## amorphous In-Ga oxide (In:Ga = 1:2), Ga atom (with a share of the trapped electrons; neighbours O at 1.87, 1.89 and 1.91 Å; nearest metal Ga at 2.53 Å; 2.46 Å from the defect) at interstitial H (charge -1; as a hydroxyl; nearest metals Ga at 2.5 Å, Ga at 2.6 Å, In at 2.6 Å, Ga at 2.8 Å and In at 2.8 Å)
r2SCAN ΔSCF results
remark: not checked against measurements; a learned potential made the glass; metals trap two of the electrons, and in HSE06 such forms are almost never as stable as charge +1; includes a lasting rearrangement of the glass; without the cell's charged background, about 0.2 eV higher per unit of positive charge
EB(Ga 2p) − ⟨EB(Ga 2p, defect-free film)⟩: -0.50 eV

## amorphous oxide of Ga and Zn in the atomic ratio 1:5, O atom (bonded to 1 Ga and 3 Zn; 2.72 Å from the defect) at an O vacancy holding one H (charge +1; as H on metal; the missing O was bonded to 1 Ga and 2 Zn; nearest metals Zn at 1.7 Å, Zn at 1.9 Å, Ga at 2.4 Å, Zn at 2.8 Å and Zn at 2.8 Å)
r2SCAN results
remark: not checked against measurements; a learned potential made the glass; without the cell's charged background, about 0.2 eV higher per unit of positive charge; with the core hole its sign may differ
initial-state O 1s binding energy relative to the average for oxygen in the defect-free film: 0.53 eV
initial-state ΔBE(O 1s) vs. the same atom without the defect: 0.36 eV

## the aqueous cleavage of the Ga-N bond of GaF2(H2O)-NHGa(OH)2(H2O) (a cluster model of GaN) by water, 3 further explicit waters, in pure water, hydrolysis
ωB97M-V/C-PCM//B3LYP-D4 results
remark: this method missed its lab check; includes the metal's uptake of water; the metal may hold too few waters; forms with a further bridge, which can be much lower, were left out
ΔG of the reactant complex vs. separated reactants (25 °C): -8.2 kJ/mol
free energy barrier to Ga–N bond breaking measured from the isolated reactants at 25 °C: 32.7 kJ/mol
ΔGPC relative to isolated reactants (T = 25 °C): -23.2 kJ/mol

## pre-reactive complex for WCl5 + Si(NH2)(OSiH3)3 → W(NHSi(OSiH3)3)Cl4 + HCl (gas phase), doublet; second reactant: a molecular model of an amino group on oxide; surface modeled: silicon oxynitride
ωB97X-D3(BJ) results
W–Cl distance (bond broken in the reaction): 2.28 Å
MBO of the W–Cl bond that breaks in the reaction: 1.14
H–N distance (bond broken in the reaction): 1.02 Å
MBO of the H–N bond that breaks in the reaction: 0.91
W–N separation for the bond created by the reaction: 2.26 Å
Mayer bond order for the tungsten–nitrogen bond established in the course of the reaction: 0.49

## ferroelectric orthorhombic HfO2, Ta-on-Hf substitution complexed with a N-on-O substitution, charge +1, spin 1/2, on the O site with 3 Hf at a mean 2.10 Å, about C1 symmetry, nucleus: O with 1 Ta at 2.14 Å and 3 Hf at 2.16 to 2.28 Å, 2.63 Å from the atom with the most spin
HSE06 results
remark: the electron may be partly the host's own
isotropic ¹⁷O hyperfine constant A_iso: -18.0 MHz
¹⁷O dipolar hyperfine coupling T (A∥ = a_iso + 2T): -7.31 MHz
¹⁷O quadrupole coupling constant: -2.62 MHz
electric field gradient asymmetry parameter: 0.39
net spin within the atom's Voronoi cell: 0.043 electrons
s-projected spin magnetization within the atom's PAW sphere: 0.002 electrons

## sinoite (Si2N2O), S interstitial, in the lowest form on its migration path
HSE06 results
remark: not checked against measurements
relaxation volume in charge state -2 with the Fermi level at the valence band maximum: 14.4 Å3
relaxation volume for q = -2, EF at the CBM: -4.1 Å3

## reaction Ru(hfac)2(CO)2* → Ru(hfac)(CO)2* + hfac* on Ru(0001) precovered with 3.8 CO per nm², 1.59 nm² cell, hfac: hexafluoroacetylacetonate
RPBE//rev-vdW-DF2 results
remark: a lower path may have been missed; DFT didn't follow the whole path; an earlier saddle may be higher; the reactant is unbound in this method, so this means little
ETS − EIS, with the adsorbed reactant as initial state: 0.63 eV

## polar orthorhombic (Pca2_1) HfO2, Sr on 3.12% of cation sites, compensating O vacancies on 1.56% of O sites, uncompensated O vacancies on 3.12% of O sites, stress-free, one quasi-random Hf31SrO61 cell, single domain, axis 1 the long one and 3 along the polarization as counted from fluorite
PBEsol results
remark: not checked against measurements
piezoelectric stress coefficient e33: -1.47 C m⁻²
piezoelectric stress coefficient e31: -1.27 C m⁻²
piezoelectric stress coefficient e32: -1.36 C m⁻²
piezoelectric stress coefficient e15: -0.20 C m⁻²
piezoelectric stress coefficient e24: 0.58 C m⁻²

## antipolar o-phase (Pbca) of HfO2 in which N replaces 3.12% of the host anions and charge-balancing vacancies take up 1.56% of the O sublattice, clamped to the polar phase's (111) plane at 0% biaxial strain, in its own lowest orientation, Hf32O61N2 cell
r2SCAN+rVV10 results
remark: not checked against measurements
film energy relative to the polar orthorhombic phase (Pca2_1) film: -15.9 meV per formula unit

## TiSi (Pnma, #62), vacancy-assisted Ta migration, on Ti's site, paired with a vacancy of Ti, axes b < c < a
optB86b-vdW on r2SCAN geometries results
remark: not checked against measurements
binding energy of the solute–vacancy pair (positive values mean binding): 0.11 eV

## wurtzite AlN, H interstitial complexed with a Ti-on-Al substitution, charge -1, Cs symmetry, local vibrational mode: the 3rd highest of 3
r2SCAN results
mode frequency (harmonic): 1236 cm^-1
harmonic frequency with the defect's H replaced by D: 914 cm^-1

## amorphous oxide of In and Zn in the atomic ratio 1:5, O atom (bonded to 4 Zn; 3.91 Å from the defect) at an O vacancy with one H 2.3 Å away (charge -1; as H on metal; the missing O was bonded to 1 In and 4 Zn; the metals nearest to the vacant site are Zn at 1.5 Å, Zn at 1.7 Å, Zn at 2.0 Å, Zn at 2.4 Å and In at 2.4 Å)
r2SCAN results
remark: not checked against measurements; a learned potential made the glass; it may ionize in a larger cell; metals trap two of the electrons, and in HSE06 such forms are almost never as stable as charge +1; without the cell's charged background, about 0.2 eV higher per unit of positive charge; with the core hole its sign may differ
initial-state O 1s binding energy relative to the average for oxygen in the defect-free film: -0.25 eV
initial-state ΔBE(O 1s) vs. the same atom without the defect: -0.06 eV

## O vacancy with 2 N in place of 2 O beside it near the interface of SiO2 on the polar faces of GaN, 0.7 Å into the amorphous SiO2 from interface 1, the Ga face, (0001), of GaN against SiO2
r2SCAN results
remark: one site in one model; involves a charge at which two N have bonded as N2 or its anion; the defect moves or rebonds away from this site; includes a wider rearrangement of the stack; its depth differs with its charge; the same calculation in HSE06 missed its lab check
thermodynamic charge-state transition energy (+3/+1) from the valence band top of GaN: 0.29 eV

## InSb (F-43m) at a substitutional Mg doping level of 2.3×10²⁰ cm⁻³ (In-site dopant fraction x = 1.56%), periodic array of neutral dopants, at the undoped r2SCAN+rVV10 lattice, no spin-orbit coupling
LAK on r2SCAN geometries results
remark: the same calculation in HSE06 missed its lab check
increase in the optical absorption threshold energy: 0.290 eV
optical (conductivity) effective mass of holes: 0.378 m_e
intraband plasma frequency: 0.907 eV

## reaction NiCp(NO)* → Ni(NO)* + (Cp)* on Al/Ni-terminated NiAl(110) precovered with 3.0 (Cp) per nm², 1.64 nm² cell
harmonic transition-state theory on RPBE//rev-vdW-DF2 results
remark: a lower path may have been missed; only an estimate, as no saddle converged; may be too fast, as any rise to the separated fragments isn't counted
log10 of the reactive sticking coefficient at 300 °C, neglecting site blocking by the layer: -23.6

## TiBr4 adsorbate on a C54-type TiSi2(111) slab with Si termination and 3.7 preadsorbed N(CH3)2 per nm², 1.36 nm² cell
RPBE//rev-vdW-DF2 results
remark: a rough estimate, and no saddle; the path's top lies elsewhere
energy cost of forcing the molecule through the layer, with respect to the gas: 2.51 eV

## aqueous cleavage of the Si-H bond of SiF3-H by F⁻ with NH4⁺, 3 further explicit waters, etchant at 1 mol/L, its parts already together, associative path
PBE0-D3(BJ)/SMD//B3LYP-D4 results
remark: this method missed its lab check
Gibbs free energy of activation ΔG‡ at 25 °C for the greatest climb from the reactants or any previously reached minimum: 60.6 kJ/mol
log10 of the Eyring rate constant per bond (s⁻¹) at 25 °C and 1 M preassociated etchant: 2.2

## Mo (Im-3m, #229), interstitial-substitutional C-F pair, with F replacing Mo and displaced from the ideal lattice site,, 108-site supercell, 2.51 Å apart, sharing no host neighbours, C beside 5 Mo, F beside 5 Mo
PBEsol on rescaled r2SCAN geometries results
remark: not checked against measurements; may include binding to the vacancy beside F; the interaction reaches far, so further shells and periodic images may matter
binding energy (positive for attraction): 1.536 eV

## body-centered cubic Ta, Ti-vacancy complex, in the lowest form on its migration path
PBEsol results
remark: a rival form or path lies close; this method missed its lab check
Ω_rel: -8.8 Å3

## otherwise H-covered Si(110), band of the As-H stretch of AsH2 bonded to Ge (one mode per cell) at the reacting site after the step AsH3(g) → AsH2* + H* (at two bonded surface atoms (bare Ge and bare Ge)), 1.3 nm² cell
rev-vdW-DF2 results
remark: not checked against measurements; the product may have lower forms
out-of-plane IR intensity per cell: 0.0 km/mol

## Pt(111), with a quarter layer of O in fcc hollows (2×2), Pt atom (in C9H15Pt; bonded to 8 C) of the adsorbed product of the step Pt(MeCp)Me3 → C9H15Pt* + H* (Pt(MeCp)Me3 dissociates at a C-H bond of the ring's methyl), coverage 0.94 per nm²
PBEsol ΔSCF on r2SCAN+rVV10 geometries results
remark: not checked against measurements; the program warned about the relaxation's electronic state; the product may have lower forms; less sure for a transition metal in a compound
core-level Pt 4f7/2 binding-energy shift (relative to Pt bonded to 8 C in gaseous Pt(MeCp)Me3, after adding the adsorbate-free surface's work function): -0.11 eV

## a-In–Ga–Zn–O with cation ratio In:Ga:Zn = 1:4:1, O atom (bonded to 1 In and 2 Ga; 2.69 Å from the defect) at an O vacancy holding one H (charge -1; as H on metal; the missing O was bonded to 3 Ga and 1 Zn; nearest metals Ga at 1.5 Å, Ga at 1.8 Å, Zn at 2.2 Å, Ga at 2.4 Å and Zn at 3.4 Å)
LAK on r2SCAN geometries results
remark: such values missed their lab check; a learned potential made the glass; it may ionize in a larger cell; metals trap two of the electrons, and in HSE06 such forms are almost never as stable as charge +1
¹⁷O C_Q: 3.50 MHz

## elementary step SiHCl2* + * → SiCl2* + H* on Rh(100)
harmonic transition-state theory on rev-vdW-DF2 results
remark: this method missed its lab check on barriers; the saddle is mainly another motion than the bond's breaking
log10(k1/s⁻¹), forward step, T = 200 °C: 11.3
log10(k1/s⁻¹), forward step, T = 300 °C: 11.5
log10(k1/s⁻¹), forward step, T = 400 °C: 11.6
lg(k_rev/s⁻¹) at 300 °C, site-normalised, unit coverages: 4.3

## a-In–Ga–Zn–O with cation ratio In:Ga:Zn = 3:1:1, O atom (bonded to 3 In, 1 Ga and 1 Zn; 3.43 Å from the defect) at an O vacancy holding one H (charge -1; as H on metal; the missing O was bonded to 4 In; nearest metals In at 2.1 Å, In at 2.1 Å, In at 2.5 Å, In at 2.6 Å and In at 2.8 Å)
r2SCAN results
remark: such values missed their lab check; a learned potential made the glass; it may ionize in a larger cell; metals trap two of the electrons, and in HSE06 such forms are almost never as stable as charge +1
¹⁷O C_Q: 1.59 MHz
quadrupolar asymmetry parameter ηQ: 0.42

## hexagonal La2O3, interstitial O complexed with the H interstitial, charge +1, at a 6-fold site of O, C1 symmetry, local vibrational mode: the 2nd highest of 4, a bend or wag of H across its bond to O
r2SCAN results
mode frequency (harmonic): 1131 cm^-1
harmonic frequency with the defect's H replaced by D: 804 cm^-1

## WSi2 (I4/mmm, #139), interstitial N (N_i) diffusion, in the fastest direction, within the (001) plane
r2SCAN+rVV10 + harmonic transition-state theory on rescaled r2SCAN geometries and vibrations results
remark: not checked against measurements
log10 of the diffusion coefficient in m²/s at 100 °C: -18.9
log10 of the diffusion coefficient in m²/s at 400 °C: -13.4
log10 of the diffusion coefficient in m²/s at 800 °C: -10.9
activation energy for diffusion from the Arrhenius slope at 400 °C: 0.91 eV
common logarithm of the diffusion frequency factor D₀ in m²/s at 400 °C: -6.5

## wurtzite GaN, Zn-on-Ga substitution complexed with an As-on-N substitution, charge 0, spin 1/2, about Cs symmetry, nucleus: As with 3 Ga at 2.28 to 2.29 Å and 1 Zn at 2.37 Å, part of the defect and with the most spin
HSE06 results
remark: the isotropic part lacks core polarization; in a test radical the isotropic part was over 25% off the all-electron value
arsenic-75 hyperfine tensor eigenvalue with the smallest absolute value: -106 MHz
intermediate-magnitude principal value of the ⁷⁵As hyperfine tensor: -106 MHz
arsenic-75 hyperfine tensor eigenvalue with the largest absolute value: 479 MHz

## diamond-cubic Ge (Fd-3m), Al on Ge's site next to N on Ge's site, net spin 0 μB at charge 0 and 1 μB at charge -1
HISS results
remark: one charge is never the lowest (negative U); from an extrapolated curve; such values missed their lab check
Franck–Condon shift dFC in charge state -1, from the geometry of charge state 0: 0.49 eV
Huang–Rhys factor S for relaxation in charge state -1 from the geometry of charge state 0: 37

## amorphous oxide of Ga and Zn in the atomic ratio 5:1, O atom (bonded to 3 Ga; 2.52 Å from the defect) at an O vacancy holding two H (charge 0; as two H on metals; the missing O was bonded to 3 Ga; nearest metals Ga at 1.7 Å, Ga at 1.9 Å, Ga at 2.3 Å, Ga at 3.3 Å and Ga at 3.4 Å)
LAK on r2SCAN geometries results
remark: such values missed their lab check; a learned potential made the glass
¹⁷O C_Q: 4.23 MHz

## InGaZnO4 (R3m) with Sc on 6.25% of the Ga sites (7.7×10²⁰ cm⁻³), crystal with Ga and Zn in separate layers, periodic array of neutral dopants, at the undoped r2SCAN lattice, no spin-orbit coupling
TASK on r2SCAN geometries results
remark: not checked against measurements
EV(doped) − EV(undoped) with the host cores aligned: 0.001 eV
spectral weight PKm(k) of the valence band edge state: 99 %
proportion of the VBM wavefunction residing on Sc: 0.1 %
CBM energy of the doped crystal relative to the pristine CBM, after alignment at the host cores: 0.078 eV
unfolded spectral weight of the conduction band minimum: 98 %
proportion of the CBM wavefunction residing on Sc: 0.4 %

## hydroxylated α-Al2O3(0001) surface with 15.3 bridging OH groups per nm², band of the Al-O stretch of OH bonded to two Al (mixed with the rock of CH3 bonded to Si; antisymmetric Si-C stretch of CH3 bonded to Si; one mode per cell) at the reacting site before the step O-SiMe3* + ZnEt2 → O-ZnEt* + SiMe3Et (earlier: SiMe3(NMe2) binds at O-H and loses NMe2 as HNMe2), 1.4 nm² cell
r2SCAN+rVV10 results
remark: not checked against measurements
out-of-plane IR intensity per cell: 13 km/mol

## bixbyite Sc2O3, Ta interstitial
DD-RSH-CAM results
nearest-neighbour Ta–O distance, charge state +5: 1.94 Å
nearest-neighbour Ta–O distance, charge state +4: 1.99 Å
nearest-neighbour Ta–O distance, charge state +3: 2.05 Å
nearest-neighbour Ta–O distance, charge state +2: 2.14 Å
nearest-neighbour Ta–O distance, charge state +1: 2.16 Å
nearest-neighbour Ta–O distance, charge state 0: 2.19 Å